Task: estimate the one-shot HSE06 on r2SCAN+rVV10 orbitals and geometries result for an isolated Al2O3(100) slab of 6 cation layers built from the θ phase (C2/m) (indexed on a 11.8 × 2.9 × 5.6 Å cell, 2×1 cell, with 2 H2O taken up on each face per 33 Å² cell) (remark: not checked against measurements).
Answer: energy relative to bulk corundum (α phase, R-3c) and isolated H2O at 0 K 60.5 meV per cation and energy of the crystal that it was cut from relative to the bulk α (corundum, R-3c) phase 45.1 meV per cation